{"formula": "NbI4", "sg": "Cmc21", "xc": "HSE06", "theoretical minimum direct energy gap [eV]": 1.03}